Compound	Symmetry	Case	Method	Remark	Result
monoclinic ordered Ga₀.₁₂₅Al₀.₈₇₅N	Cm	C(Ga), ordered alloy, chemical potentials referenced to the elemental phases	HSE06	not checked against measurements	defect formation enthalpy with the Fermi energy at midgap 4.91 eV; equilibrium charge state for a mid-gap Fermi level 1 e; defect formation energy at the valence band maximum (q = +1) 2.29 eV; defect formation energy at the valence band maximum (q = 0) 6.16 eV; defect formation energy at the valence band maximum (q = -1) 10.08 eV
zinc-blende GaP	F-43m	W on Ga's site, with the pure elements as reservoirs	HSE06	a hybrid suits this metal reservoir poorly; not checked against measurements	defect formation enthalpy with the Fermi energy at midgap 3.23 eV; equilibrium charge state for a mid-gap Fermi level 0.00 e; defect formation energy at the valence band maximum (q = +1) 2.20 eV; defect formation energy at the valence band maximum (q = 0) 3.23 eV; defect formation energy at the valence band maximum (q = -1) 4.75 eV
2H-molybdenum disulphide	-	C(S), μi = μi(pure element) for every species	HSE06	not checked against measurements	defect formation enthalpy with the Fermi energy at midgap 3.87 eV; equilibrium charge state for a mid-gap Fermi level -1 e; defect formation energy at the valence band maximum (q = 0) 3.92 eV; defect formation energy at the valence band maximum (q = -1) 4.59 eV
ZrO2	Pca21	N on O's site, on the 4a site with 3 Zr + 1 O neighbours at a mean 2.23 Å, with the pure elements as reservoirs	HSE06	not checked against measurements	defect formation enthalpy with the Fermi energy at midgap 4.76 eV; equilibrium charge state for a mid-gap Fermi level -1 e; defect formation energy at the valence band maximum (q = +4) -1.36 eV; defect formation energy at the valence band maximum (q = +3) -0.24 eV; defect formation energy at the valence band maximum (q = +2) 1.52 eV; defect formation energy at the valence band maximum (q = +1) 3.33 eV
diamond cubic silicon	Fd3̄m	Sn(Si), μi = μi(pure element) for every species	r²SCAN with HSE06 band edges	not checked against measurements	defect formation enthalpy with the Fermi energy at midgap 0.66 eV; equilibrium charge state for a mid-gap Fermi level 0.00 e
wurtzite zinc oxide	-	P(Zn), μi = μi(pure element) for every species	HSE06	not checked against measurements	defect formation enthalpy with the Fermi energy at midgap -2.59 eV; equilibrium charge state for a mid-gap Fermi level 3 e; defect formation energy at the valence band maximum (q = +3) -6.40 eV
alpha-silicon nitride	-	Sc(Si), Wyckoff position 6c, 4-fold coordinated by N, mean distance 1.74 Å, elemental reservoirs	rev-vdW-DF2 with HSE06 band edges	not converged with the cell's size; not checked against measurements	defect formation enthalpy with the Fermi energy at midgap -0.05 eV; equilibrium charge state for a mid-gap Fermi level -1 e
Si2ON2	Cmc21	Sn on Si's site, with the pure elements as reservoirs	rev-vdW-DF2 with HSE06 band edges	not converged with the cell's size; not checked against measurements	defect formation enthalpy with the Fermi energy at midgap 4.46 eV; equilibrium charge state for a mid-gap Fermi level 0.00 e
hexagonal molybdenum disilicide	-	Pᵢ, μi = μi(pure element) for every species	r²SCAN with HSE06 band edges	an unsure finite-size correction; a lower state may be missing; not checked against measurements	defect formation enthalpy with the Fermi energy at midgap 7.14 eV; equilibrium charge state for a mid-gap Fermi level -1 e
anatase titanium dioxide	-	Al(Ti), μi = μi(pure element) for every species	HSE06	a hybrid suits this metal reservoir poorly; not checked against measurements	defect formation enthalpy with the Fermi energy at midgap 2.39 eV; equilibrium charge state for a mid-gap Fermi level -1 e; defect formation energy at the valence band maximum (q = -1) 4.23 eV
1T-hafnium disulfide	-	Nb(Hf), μi = μi(pure element) for every species	HSE06	a hybrid suits this metal reservoir poorly; not checked against measurements	defect formation enthalpy with the Fermi energy at midgap 2.24 eV; equilibrium charge state for a mid-gap Fermi level 1 e; defect formation energy at the valence band maximum (q = +1) 1.33 eV; defect formation energy at the valence band maximum (q = 0) 2.32 eV; defect formation energy at the valence band maximum (q = -1) 3.75 eV
YAl3N4	Cm	Co on Y's site, an ordered alloy, with the pure elements as reservoirs	r²SCAN with HSE06 band edges	not checked against measurements	defect formation enthalpy with the Fermi energy at midgap 2.78 eV; equilibrium charge state for a mid-gap Fermi level 0.00 e